formula, system, functional, remark, result
gas-phase dissociative ionization e⁻ + MoO2(OMe) → MoO(OMe)⁺ + O + 2 e⁻, -, PBE0-D3(BJ)//ωB97X-D3(BJ), not checked against measurements, "Eth (thermochemical, 0 K) 13.83 eV"
reaction MoOCl4(g) + 4/3 (CH3)2NNH2(g) → Mo(s) + 4/3 CH3NCH2(g) + 2/3 N2(g) + 1/2 O2(g) + 4 HCl(g), -, optB88-vdW//rev-vdW-DF2, "this method missed its lab check, putting depositions too far uphill", reaction energy without zero-point or thermal corrections 4.13 eV; Gibbs free energy change at 200 °C for gaseous reactants and products each at 1 bar 0.74 eV; Gibbs free energy change at 300 °C for gaseous reactants and products each at 1 bar 0.14 eV; Gibbs free energy change at 400 °C for gaseous reactants and products each at 1 bar -0.45 eV
hydroxylated m-ZrO2(-111) with 4.5 bridging OH/nm², "inhibitor layer of bis(dimethylamino)dimethylsilane (bound by SiMe2(NMe2)2 + H* → SiC4H12N* + C2H7N), 1.33 nm² cell", HSE06-D3(BJ)//r2SCAN+rVV10, r2SCAN+rVV10 missed its lab check on layers' densities and losses, incremental reaction energy per molecule from 0 to 0.8 molecules per nm² -1.72 eV; incremental reaction energy per molecule from 0.8 to 1.5 molecules per nm² -2.06 eV; incremental reaction energy per molecule from 1.5 to 2.3 molecules per nm² -1.66 eV; incremental reaction energy per molecule from 2.3 to 3 molecules per nm² 0.34 eV
clean Cu(111) surface, "reaction Si2Cl6 → Si(SiCl3)Cl2* + Cl*, 0.88 nm² cell, gas at 10 Pa", transition-state theory on r2SCAN+rVV10, "this method missed its lab check on sticking probabilities; a lower, reacted state exists; with estimated vibrations", "activation energy for reaction out of the adsorbed state from the Arrhenius equation at 250 °C 0.66 eV; log10 of the prefactor of the reaction from the adsorbed state in s⁻¹ at 250 °C 12.8; log k (base 10, k in s⁻¹) for the surface reaction from the adsorbed state at 250 °C 6.5; log10 kr (reverse reaction, kr in s⁻¹) at 250 °C -7.3; decadic logarithm of the reaction probability per incident molecule at 250 °C -5.0"